Computed values

Calculations on KGaGeSe3S (P1, no. 1) with PBEsol yield a static dielectric constant of 8.7.